Relaxed structures from a DFT study of Al on Ge's site at the Lomer edge dislocation in Ge (Fd-3m)

They can include metastable forms and reference structures, such as a clean host or a free molecule. Learned potentials proposed many of the starting structures, and made any amorphous part.

The defect in the dipole's cell (AlGe559, charge -1), relaxed in r2SCAN:
560
Lattice="19.962 -20.1924 -2.0262 19.9653 20.1924 1.9898 0 0 16.0607" pbc="T T T"
Ge 20.045 -18.036 -0.019
Ge 22.149 -16.591 -0.021
Ge 18.169 -16.548 -0.017
Ge 20.488 -12.27 -0.019
Ge 24.497 -12.274 -0.021
Ge 16.584 -12.211 -0.014
Ge 12.657 -12.086 -0.012
Ge 26.563 -10.851 -0.024
Ge 10.643 -10.763 -0.01
Ge 14.66 -10.764 -0.014
Ge 18.557 -10.793 -0.016
Ge 22.497 -10.82 -0.023
Ge 8.646 -6.772 -0.008
Ge 12.641 -6.771 -0.012
Ge 16.518 -6.608 -0.014
Ge 20.394 -6.49 -0.02
Ge 24.43 -6.449 -0.026
Ge 28.566 -6.302 -0.04
Ge 32.651 -6.303 -0.042
Ge 10.643 -5.474 -0.01
Ge 6.782 -5.264 -0.008
Ge 14.506 -5.265 -0.012
Ge 18.354 -5.057 -0.018
Ge 22.336 -5.033 -0.022
Ge 26.404 -4.954 -0.03
Ge 34.811 -4.954 -0.038
Ge 30.608 -4.745 -0.041
Ge 9.398 -1.309 -0.01
Ge 11.89 -1.31 -0.01
Ge 5.635 -0.821 -0.004
Ge 15.652 -0.82 -0.016
Ge 1.603 -0.746 -0.003
Ge 19.686 -0.746 -0.018
Ge 23.727 -0.694 -0.023
Ge 37.49 -0.693 -0.038
Ge 27.819 -0.548 -0.025
Ge 33.398 -0.548 -0.033
Ge 19.68 -19.444 1.989
Ge 22.331 -15.159 1.988
Ge 18.355 -15.13 1.99
Ge 20.392 -13.697 1.988
Ge 24.421 -13.74 1.985
Ge 16.515 -13.582 1.994
Ge 10.644 -9.426 1.997
Ge 14.661 -9.424 1.994
Ge 18.559 -9.398 1.991
Ge 22.5 -9.367 1.985
Ge 26.573 -9.34 1.98
Ge 30.608 -9.33 1.977
Ge 8.63 -8.103 1.999
Ge 12.656 -8.102 1.996
Ge 16.586 -7.979 1.993
Ge 20.488 -7.918 1.988
Ge 24.502 -7.917 1.982
Ge 28.583 -7.818 1.973
Ge 10.644 -4.173 1.998
Ge 6.869 -3.903 1.999
Ge 14.42 -3.903 1.995
Ge 18.172 -3.639 1.99
Ge 22.156 -3.599 1.986
Ge 26.271 -3.494 1.979
Ge 34.946 -3.495 1.973
Ge 30.609 -3.246 1.981
Ge 8.871 -2.598 1.998
Ge 12.417 -2.6 1.997
Ge 5.19 -2.219 2.003
Ge 16.097 -2.218 1.992
Ge 20.049 -2.154 1.99
Ge 24.071 -2.111 1.986
Ge 37.144 -2.11 1.97
Ge 28.24 -1.966 1.98
Ge 32.976 -1.966 1.973
Ge 8.274 1.973 2.001
Ge 13.015 1.973 1.994
Ge 4.104 2.113 2.005
Ge 17.185 2.114 1.99
Ge 21.207 2.156 1.987
Ge 25.153 2.223 1.987
Ge 36.064 2.224 1.975
Ge 28.837 2.603 1.979
Ge 32.379 2.601 1.979
Ge 10.643 3.242 1.998
Ge 6.301 3.497 2.001
Ge 14.986 3.497 1.994
Ge 19.101 3.602 1.991
Ge 23.082 3.644 1.989
Ge 26.833 3.906 1.982
Ge 34.382 3.906 1.978
Ge 30.608 4.177 1.98
Ge 8.621 7.832 1.999
Ge 12.67 7.831 1.996
Ge 16.755 7.918 1.996
Ge 20.765 7.922 1.988
Ge 24.667 7.981 1.984
Ge 28.596 8.105 1.981
Ge 10.645 9.344 1.991
Ge 14.688 9.341 1.996
Ge 18.755 9.371 1.991
Ge 22.695 9.401 1.985
Ge 26.592 9.427 1.983
Ge 24.736 13.585 1.983
Ge 16.824 13.743 1.991
Ge 20.858 13.702 1.988
Ge 22.898 15.135 1.986
Ge 18.916 15.16 1.988
Ge 20.044 -18.038 3.998
Ge 22.148 -16.593 3.994
Ge 18.169 -16.548 3.996
Ge 20.488 -12.27 3.997
Ge 24.501 -12.27 3.991
Ge 16.585 -12.211 4.001
Ge 12.657 -12.086 4.004
Ge 10.643 -10.763 4.005
Ge 14.66 -10.764 4.002
Ge 18.558 -10.792 3.999
Ge 22.498 -10.819 3.993
Ge 26.569 -10.843 3.99
Ge 8.646 -6.772 4.007
Ge 12.641 -6.771 4.003
Ge 16.518 -6.608 4.001
Ge 20.395 -6.491 3.996
Ge 24.429 -6.45 3.991
Ge 28.56 -6.307 3.988
Ge 32.657 -6.307 3.985
Ge 10.643 -5.474 4.005
Ge 6.782 -5.264 4.007
Ge 14.506 -5.265 4.003
Ge 18.354 -5.057 3.998
Ge 22.336 -5.033 3.995
Ge 26.402 -4.953 3.99
Ge 34.814 -4.954 3.983
Ge 30.608 -4.77 3.986
Ge 9.398 -1.31 4.005
Ge 11.89 -1.31 4.005
Ge 5.635 -0.821 4.011
Ge 15.653 -0.82 3.999
Ge 1.602 -0.746 4.013
Ge 19.686 -0.746 3.998
Ge 23.727 -0.694 3.994
Ge 37.49 -0.693 3.979
Ge 27.83 -0.556 3.991
Ge 33.388 -0.556 3.983
Ge 7.863 0.556 4.008
Ge 13.424 0.557 4.002
Ge 3.759 0.695 4.013
Ge 17.529 0.696 3.998
Ge 21.571 0.748 3.995
Ge 25.602 0.824 3.993
Ge 35.615 0.825 3.981
Ge 29.361 1.313 3.987
Ge 31.855 1.313 3.987
Ge 10.645 4.778 4.006
Ge 6.435 4.96 4.009
Ge 14.854 4.96 4.002
Ge 18.921 5.035 3.999
Ge 22.897 5.062 3.995
Ge 26.748 5.267 3.99
Ge 34.469 5.267 3.985
Ge 30.609 5.479 3.987
Ge 8.593 6.312 4.006
Ge 12.695 6.312 4.003
Ge 16.83 6.452 4.002
Ge 20.86 6.495 3.997
Ge 24.736 6.611 3.991
Ge 28.611 6.775 3.989
Ge 32.606 6.776 3.985
Ge 18.753 10.825 3.999
Ge 22.694 10.796 3.993
Ge 26.592 10.767 3.991
Ge 14.681 10.852 4
Ge 24.667 12.214 3.991
Ge 16.751 12.276 3.999
Ge 20.764 12.274 3.995
Ge 12.669 12.374 3.996
Ge 19.098 16.594 3.997
Ge 23.082 16.553 3.995
Ge 21.204 18.038 3.995
Ge 19.679 -19.446 6.005
Ge 22.331 -15.159 6.001
Ge 18.353 -15.133 6.006
Ge 20.391 -13.699 6.003
Ge 24.42 -13.74 5.997
Ge 16.515 -13.582 6.009
Ge 10.644 -9.427 6.013
Ge 14.661 -9.424 6.009
Ge 18.559 -9.398 6.007
Ge 22.5 -9.367 6.001
Ge 26.572 -9.34 5.999
Ge 30.608 -9.33 5.997
Ge 8.63 -8.103 6.015
Ge 12.656 -8.102 6.011
Ge 16.586 -7.979 6.009
Ge 20.488 -7.918 6.004
Ge 24.502 -7.916 6.001
Ge 28.583 -7.818 6.003
Ge 10.644 -4.173 6.013
Ge 6.869 -3.903 6.015
Ge 14.42 -3.903 6.011
Ge 18.172 -3.639 6.005
Ge 22.156 -3.599 6.003
Ge 26.272 -3.494 6.001
Ge 34.946 -3.495 5.994
Ge 30.609 -3.247 5.992
Ge 8.871 -2.598 6.013
Ge 12.416 -2.6 6.012
Ge 5.19 -2.219 6.018
Ge 16.097 -2.218 6.007
Ge 20.049 -2.154 6.005
Ge 24.072 -2.111 6.003
Ge 37.144 -2.11 5.988
Ge 28.24 -1.966 6.001
Ge 32.976 -1.967 5.993
Ge 8.274 1.972 6.016
Ge 13.015 1.972 6.009
Ge 4.104 2.113 6.02
Ge 17.185 2.114 6.005
Ge 21.208 2.155 6.003
Ge 25.153 2.223 5.999
Ge 36.063 2.224 5.987
Ge 28.838 2.602 5.996
Ge 32.379 2.6 5.995
Ge 10.643 3.241 6.013
Ge 6.302 3.497 6.016
Ge 14.986 3.497 6.01
Ge 19.103 3.6 6.006
Ge 23.082 3.644 6.001
Ge 26.834 3.905 5.997
Ge 34.382 3.905 5.993
Ge 30.609 4.177 5.994
Ge 8.621 7.831 6.014
Ge 12.67 7.831 6.011
Ge 16.752 7.922 6.008
Ge 20.765 7.923 6.004
Ge 24.667 7.982 5.999
Ge 28.596 8.105 5.997
Ge 10.645 9.342 6.013
Ge 14.683 9.349 6.01
Ge 18.753 9.372 6.007
Ge 22.694 9.401 6
Ge 26.591 9.427 5.998
Ge 24.735 13.585 5.999
Ge 16.825 13.741 6.008
Ge 20.858 13.702 6.004
Ge 22.897 15.135 6.002
Ge 18.917 15.16 6.005
Ge 20.044 -18.037 8.013
Ge 18.166 -16.551 8.013
Ge 22.149 -16.592 8.009
Ge 20.487 -12.271 8.011
Ge 24.497 -12.274 8.004
Ge 16.584 -12.211 8.016
Ge 12.656 -12.087 8.018
Ge 26.563 -10.851 8.003
Ge 10.643 -10.763 8.02
Ge 14.66 -10.764 8.017
Ge 18.556 -10.793 8.014
Ge 22.496 -10.82 8.008
Ge 8.646 -6.772 8.022
Ge 12.641 -6.771 8.018
Ge 16.518 -6.607 8.016
Ge 20.394 -6.49 8.011
Ge 24.43 -6.449 8.009
Ge 28.566 -6.302 8.016
Ge 32.651 -6.303 8.013
Ge 10.643 -5.474 8.021
Ge 6.782 -5.264 8.023
Ge 14.506 -5.264 8.018
Ge 18.354 -5.057 8.014
Ge 22.336 -5.033 8.011
Ge 26.404 -4.954 8.011
Ge 34.811 -4.954 8.004
Ge 30.608 -4.745 8.014
Ge 9.398 -1.31 8.021
Ge 11.89 -1.31 8.02
Ge 5.635 -0.821 8.026
Ge 15.652 -0.82 8.015
Ge 1.603 -0.746 8.028
Ge 19.686 -0.746 8.013
Ge 23.728 -0.695 8.012
Ge 37.49 -0.694 7.997
Ge 27.819 -0.549 8.007
Ge 33.399 -0.547 7.998
Ge 7.864 0.556 8.024
Ge 13.423 0.557 8.017
Ge 3.759 0.694 8.027
Ge 17.529 0.695 8.013
Ge 21.571 0.747 8.011
Ge 25.6 0.827 8.004
Ge 35.618 0.828 7.992
Ge 29.362 1.311 8.002
Ge 31.855 1.311 8.002
Ge 10.645 4.778 8.02
Ge 6.435 4.96 8.024
Ge 14.855 4.96 8.017
Ge 18.921 5.034 8.012
Ge 22.9 5.059 8.01
Ge 26.747 5.266 8.005
Ge 34.469 5.266 8
Ge 30.61 5.477 8.002
Ge 8.593 6.312 8.022
Ge 12.695 6.312 8.02
Ge 16.83 6.452 8.014
Ge 20.861 6.494 8.012
Ge 24.736 6.61 8.006
Ge 28.611 6.774 8.004
Ge 32.606 6.775 8
Ge 18.753 10.825 8.015
Ge 22.694 10.796 8.008
Ge 26.592 10.767 8.006
Ge 14.681 10.851 8.02
Ge 24.667 12.214 8.007
Ge 16.751 12.275 8.018
Ge 20.764 12.274 8.011
Ge 12.669 12.374 8.026
Ge 19.098 16.594 8.014
Ge 23.082 16.553 8.01
Ge 21.203 18.038 8.01
Ge 19.678 -19.446 10.02
Ge 22.332 -15.158 10.017
Ge 18.353 -15.133 10.02
Ge 20.391 -13.699 10.018
Ge 24.421 -13.738 10.014
Ge 16.515 -13.583 10.024
Ge 10.644 -9.427 10.028
Ge 14.66 -9.424 10.024
Ge 18.557 -9.398 10.022
Ge 22.499 -9.367 10.015
Ge 26.568 -9.348 10.006
Ge 30.608 -9.321 10.013
Ge 8.63 -8.103 10.03
Ge 12.655 -8.102 10.026
Ge 16.584 -7.979 10.024
Ge 20.485 -7.919 10.019
Ge 24.499 -7.918 10.017
Ge 28.565 -7.824 10.029
Ge 10.644 -4.172 10.028
Ge 6.869 -3.902 10.03
Ge 14.42 -3.903 10.026
Ge 18.172 -3.639 10.02
Ge 22.158 -3.598 10.018
Ge 26.283 -3.494 10.022
Ge 34.935 -3.494 10.015
Ge 30.611 -3.221 10.024
Ge 8.871 -2.597 10.028
Ge 12.416 -2.599 10.027
Ge 5.19 -2.219 10.033
Ge 16.098 -2.218 10.022
Ge 20.05 -2.154 10.02
Ge 24.079 -2.114 10.019
Ge 37.137 -2.114 10.004
Ge 28.26 -1.966 9.998
Ge 32.957 -1.965 9.99
Ge 8.274 1.973 10.031
Ge 13.015 1.973 10.024
Ge 4.104 2.113 10.035
Ge 17.186 2.114 10.021
Ge 21.208 2.155 10.018
Ge 25.157 2.218 10.017
Ge 36.059 2.219 10.006
Ge 28.838 2.601 10.011
Ge 32.379 2.599 10.01
Ge 10.643 3.242 10.028
Ge 6.301 3.497 10.031
Ge 14.986 3.497 10.025
Ge 19.102 3.601 10.021
Ge 23.085 3.641 10.018
Ge 26.834 3.904 10.011
Ge 34.381 3.904 10.007
Ge 30.608 4.176 10.01
Ge 8.621 7.832 10.03
Ge 12.67 7.831 10.027
Ge 16.755 7.918 10.021
Ge 20.766 7.922 10.018
Ge 24.668 7.981 10.014
Ge 28.597 8.104 10.012
Ge 10.645 9.344 10.034
Ge 14.688 9.341 10.024
Ge 18.755 9.371 10.022
Ge 22.695 9.4 10.016
Ge 26.592 9.427 10.013
Ge 24.736 13.585 10.014
Ge 16.824 13.743 10.026
Ge 20.858 13.702 10.02
Ge 22.898 15.135 10.017
Ge 18.916 15.16 10.022
Ge 20.044 -18.037 12.027
Ge 18.166 -16.551 12.027
Ge 22.149 -16.592 12.024
Ge 20.488 -12.27 12.026
Ge 24.5 -12.271 12.022
Ge 16.584 -12.211 12.031
Ge 12.657 -12.087 12.033
Ge 10.643 -10.763 12.035
Ge 14.66 -10.764 12.032
Ge 18.557 -10.793 12.029
Ge 22.497 -10.82 12.023
Ge 26.566 -10.845 12.02
Ge 8.647 -6.772 12.037
Ge 12.64 -6.771 12.034
Ge 16.514 -6.608 12.031
Ge 20.386 -6.49 12.026
Ge 24.416 -6.444 12.021
Ge 28.564 -6.298 12.018
Ge 32.654 -6.298 12.016
Ge 10.643 -5.474 12.036
Ge 6.784 -5.264 12.037
Ge 14.504 -5.265 12.033
Ge 18.349 -5.057 12.028
Ge 22.326 -5.035 12.025
Ge 26.399 -4.977 12.02
Ge 34.817 -4.978 12.013
Al 30.608 -4.768 12.017
Ge 9.398 -1.31 12.036
Ge 11.891 -1.31 12.035
Ge 5.634 -0.821 12.041
Ge 15.653 -0.82 12.03
Ge 1.601 -0.746 12.043
Ge 19.688 -0.746 12.028
Ge 23.731 -0.695 12.025
Ge 37.487 -0.694 12.01
Ge 27.837 -0.565 12.021
Ge 33.381 -0.565 12.013
Ge 7.863 0.556 12.039
Ge 13.424 0.557 12.032
Ge 3.758 0.694 12.043
Ge 17.529 0.696 12.028
Ge 21.573 0.747 12.025
Ge 25.611 0.818 12.023
Ge 35.607 0.819 12.011
Ge 29.362 1.309 12.018
Ge 31.855 1.309 12.017
Ge 10.645 4.779 12.036
Ge 6.435 4.96 12.039
Ge 14.855 4.96 12.032
Ge 18.92 5.035 12.028
Ge 22.9 5.059 12.025
Ge 26.748 5.265 12.02
Ge 34.469 5.265 12.015
Ge 30.609 5.477 12.017
Ge 8.592 6.312 12.037
Ge 12.696 6.312 12.035
Ge 16.829 6.454 12.031
Ge 20.861 6.494 12.027
Ge 24.736 6.61 12.022
Ge 28.611 6.773 12.019
Ge 32.606 6.775 12.016
Ge 14.685 10.845 12.026
Ge 18.754 10.825 12.029
Ge 22.695 10.796 12.023
Ge 26.592 10.767 12.021
Ge 24.668 12.214 12.022
Ge 16.753 12.274 12.033
Ge 20.766 12.274 12.026
Ge 19.097 16.595 12.029
Ge 23.082 16.553 12.025
Ge 21.203 18.038 12.025
Ge 12.687 12.368 12.053
Ge 19.68 -19.445 14.034
Ge 22.332 -15.158 14.032
Ge 18.353 -15.133 14.035
Ge 20.391 -13.699 14.033
Ge 24.421 -13.738 14.029
Ge 16.515 -13.582 14.039
Ge 10.644 -9.427 14.043
Ge 14.66 -9.424 14.04
Ge 18.557 -9.398 14.037
Ge 22.499 -9.366 14.031
Ge 26.568 -9.348 14.034
Ge 30.608 -9.32 14.021
Ge 8.63 -8.103 14.045
Ge 12.655 -8.102 14.041
Ge 16.585 -7.979 14.039
Ge 20.485 -7.919 14.034
Ge 24.5 -7.918 14.027
Ge 28.564 -7.825 14.007
Ge 10.644 -4.172 14.043
Ge 6.869 -3.902 14.045
Ge 14.42 -3.902 14.041
Ge 18.172 -3.639 14.035
Ge 22.158 -3.597 14.031
Ge 26.282 -3.494 14.019
Ge 34.935 -3.494 14.013
Ge 30.609 -3.22 14.011
Ge 8.871 -2.597 14.043
Ge 12.416 -2.599 14.043
Ge 5.19 -2.219 14.049
Ge 16.098 -2.218 14.038
Ge 20.05 -2.154 14.035
Ge 24.079 -2.115 14.031
Ge 37.137 -2.114 14.016
Ge 28.259 -1.965 14.043
Ge 32.957 -1.965 14.036
Ge 8.274 1.973 14.046
Ge 13.015 1.973 14.04
Ge 17.186 2.114 14.036
Ge 21.208 2.155 14.032
Ge 25.158 2.218 14.029
Ge 36.059 2.219 14.018
Ge 28.838 2.601 14.025
Ge 32.379 2.599 14.024
Ge 10.643 3.242 14.043
Ge 6.301 3.497 14.046
Ge 14.986 3.497 14.04
Ge 19.102 3.601 14.036
Ge 23.085 3.641 14.032
Ge 26.834 3.904 14.027
Ge 34.381 3.904 14.023
Ge 30.609 4.176 14.025
Ge 8.621 7.832 14.045
Ge 12.67 7.832 14.042
Ge 16.753 7.921 14.038
Ge 20.765 7.922 14.034
Ge 24.667 7.981 14.029
Ge 28.596 8.104 14.027
Ge 10.645 9.343 14.043
Ge 14.685 9.347 14.04
Ge 18.754 9.372 14.037
Ge 22.695 9.401 14.031
Ge 26.592 9.427 14.029
Ge 24.739 13.585 14.029
Ge 16.839 13.747 14.038
Ge 20.866 13.703 14.035
Ge 22.903 15.135 14.032
Ge 18.927 15.158 14.035
Ge 4.104 2.113 14.05
Ge 13.423 0.557 16.047
Ge 17.529 0.696 16.044
Ge 21.57 0.747 16.04
Ge 25.6 0.827 16.043
Ge 35.618 0.828 16.031
Ge 29.361 1.312 16.033
Ge 31.855 1.311 16.033
Ge 14.855 4.96 16.047
Ge 18.92 5.035 16.043
Ge 22.9 5.059 16.039
Ge 26.747 5.267 16.035
Ge 34.47 5.266 16.03
Ge 30.61 5.477 16.033
Ge 12.696 6.312 16.049
Ge 16.829 6.454 16.046
Ge 20.861 6.494 16.042
Ge 24.736 6.61 16.037
Ge 28.611 6.774 16.035
Ge 32.606 6.775 16.031
Ge 18.754 10.825 16.045
Ge 22.695 10.796 16.039
Ge 26.592 10.767 16.036
Ge 24.668 12.214 16.037
Ge 16.752 12.274 16.043
Ge 20.766 12.274 16.041
Ge 12.687 12.367 16.031
Ge 19.096 16.596 16.042
Ge 23.082 16.554 16.04
Ge 21.203 18.038 16.041
Ge 7.864 0.557 16.054
Ge 3.759 0.695 16.058
Ge 10.645 4.779 16.051
Ge 6.435 4.96 16.054
Ge 8.592 6.312 16.052
Ge 14.685 10.844 16.055
